DFT results

formula & symmetry & theory & optical dielectric constant calculated with r2SCAN \\
\hline
Ag$_2$MgI$_4$ & I$\bar{4}$2m & r2SCAN & 4.08 \\